Simulation summary

NbRh (space group Pmma, No. 51) | optB88-vdW | calculated bandgap energy: 0.0 eV [experimental value: NbRh (phase not stated): band gap 0 eV (a metal, no gap)]
ScCo₂C (space group P6₂22, No. 180), pressurized to 2.5 GPa | LDA | near-Fermi-level density of states (DOS, window half-width ≈ 0.4 eV): 0.880 states/eV per atom
Rh4GaGe3 (space group R3) | GGA-PBEsol | E_f: -0.6 eV atom⁻¹
WAlO₄ (space group C2/m, No. 12) | GLLB-SC (remark: doubtful) | directional harmonic mean hole mass ⟨1/mh*⟩⁻¹: 7.509 m0
Na2LiMnH6 (space group P-3m1) | r2SCAN+rVV10 (remark: doubtful) | directional harmonic mean hole mass ⟨1/mh*⟩⁻¹: 7.765 m0
In5PAs4 (space group Imm2) | PBEsol0 (remark: doubtful: the k-mesh, or the interpolation on it, may be too coarse) | calculated lowest direct bandgap: 0.949 eV
Sr2CdH6 (space group I4/mmm) | SCAN+rVV10 | calculated lowest direct bandgap: 2.487 eV
Hf₄MnRh₃ (space group P4/mmm, No. 123), uniaxially strained by +2.4% along [110] | r²SCAN | volume: 17 Å³ per atom
MoMnIrGe (space group F4̄3m, No. 216), uniaxially strained by +1% along [001] | GGA-PBEsol (remark: doubtful) | local orbital moment on the most magnetic species: 0.056 μ_B | elastic strain energy: 0.835 meV per atom | stress along the uniaxial loading direction (positive for tension): 2.000 GPa
LiZrCoSi (space group F4̄3m, No. 216) | r²SCAN | C44: 97.81 GPa | Voigt-Reuss-Hill Poisson ratio ν_VRH: 0.249 | speed of sound (longitudinal, polycrystalline): 6.850 km s⁻¹ | transverse sound velocity vt of the polycrystalline aggregate: 3.959 km s⁻¹ | Debye temperature from elastic constants: 554.3 K
Mg₂Y₃Al (space group P3̄m1, No. 164), with the lattice vectors of Mg₂Y₃In | r²SCAN | ⟨dNN⟩: 3.248 Å | mean distance d_avg of the 8 nearest atoms from the Al site: 3.258 Å
Os₂Ni₉As (space group P4/mmm, No. 123) | GGA-PBEsol | density: 12.10 g/cm^3 | ⟨dNN⟩: 2.507 Å | unit-cell edge length a: 3.546 Å | c lattice constant: 10.73 Å | mean distance d_avg of the 12 nearest atoms from the Os site: 2.513 Å
KNaCdSnS4 (space group I-4), +1.5% shear strain between [100] and [001] | r²SCAN | calculated bandgap energy: 2.5 eV
TiCo₄Al₃ (space group I4/mmm, No. 139), pressurized to 9 GPa | LDA | near-Fermi-level density of states (DOS, window half-width ≈ 0.2 eV): 0.784 states/eV per atom | highest spin moment of any atom: 0.000 μ_B
CaFeSn (space group P4/nmm, No. 129) | GGA-PBEsol | density: 5.360 g/cm^3 | ⟨dNN⟩: 2.796 Å | unit-cell edge length a: 4.225 Å | c lattice constant: 7.451 Å | mean distance d_avg of the 4 nearest atoms from the Fe site: 2.640 Å
ScS₂ (space group C2/m, No. 12) | r²SCAN | bulk elastic modulus: 84 GPa
C₄₂H₂₄N₁₆Se₂ (space group P1̄, No. 2) | LDA | near-Fermi-level density of states (DOS, window half-width ≈ 0.4 eV): 0.078 states/eV per atom
MoSn₂S₆ (space group P3̄1m, No. 162) | r2SCAN+rVV10 | volume: 22 Å³ per atom
Y2TiIrSi2 (space group P-4m2) | vdW-DF-cx | net magnetization: 0.1 μ_B/atom
AgBr (silver(I) bromide) (space group P6₃mc, No. 186), pressurized to 3 GPa | GLLB-SC | directional harmonic mean hole mass ⟨1/mh*⟩⁻¹: 0.568 m0 [experimental value: AgBr (Fm-3m) at ambient pressure: hole mass 1.1 m_e (polaron mass, cyclotron resonance)]
CaIrPd (space group Imma, No. 74) | PET-OMat-S (machine-learned potential) | E_f: -0.5 eV atom⁻¹
Pb₆CdS₇ (space group I4/mmm, No. 139), (001) plane strained biaxially by -0.5% | GGA-PBEsol | elastic strain energy: 0.673 meV per atom | avg. in-plane stress (+ = tension): -0.776 GPa
Tl2LiAgBr2Cl2 (space group Pmm2) | HSE | calculated lowest direct bandgap: 3.479 eV | median optical excitation energy: 7.119 eV
BaTi₄O₉ (BT4) (space group Pmmn, No. 59) | r²SCAN | calculated bandgap energy: 3.2 eV [experimental value: band gap 3.7 eV]
Y₂OS₂ (space group P4/nmm, No. 129) | rVV10 | bulk elastic modulus: 78 GPa
BeCd5S6 (space group P3m1) | SevenNet-l3i5 (machine-learned potential) | E_f: -0.6 eV atom⁻¹
Ni2SSe2 (space group R-3m), at 3 GPa | HSE | near-Fermi-level density of states (DOS, window half-width ≈ 0.2 eV): 0.424 states/eV per atom
RbKNaSb (space group P6₃mc, No. 186) | GGA-PBEsol | strong optical absorption onset E_onset at 10 μm⁻¹: 1.664 eV | R at 589 nm: 38.63 % | refractive index n (λ = 589 nm): 2.927 | k (589 nm): 1.912 | refractive index n (λ = 193 nm): 0.871 | k (193 nm): 0.878
Ga8Se5S3 (space group P3m1), at 2 GPa | HSE06+D3 | calculated lowest direct bandgap: 2.026 eV
RhAu (space group I41/amd) | optPBE-vdW | volume: 16 Å³ per atom
ZnHg3Se2Te2 (space group Cmm2) | HSE (remark: doubtful: it includes the strain energy of another functional's geometry) | E_f: -0.4 eV atom⁻¹
Ge7SiC8 (space group R3m), at 1 GPa | LDA | near-Fermi-level density of states (DOS, window half-width ≈ 0.4 eV): 0.153 states/eV per atom